DFT results

## slab model of the monoclinic ZrO2 (-111) surface (P21/c, free-standing, 6 cation layers), with 2 H2O taken up on each face, doped with 1 Si for Zr per 44 Å² cell, dopants in the second cation layer
one-shot HSE06 on r²SCAN+rVV10 orbitals and geometries results
remark: the same calculation in r2SCAN+rVV10 missed its lab check
E_seg (vs. middle of the slab, negative = favorable): -0.510 eV per Si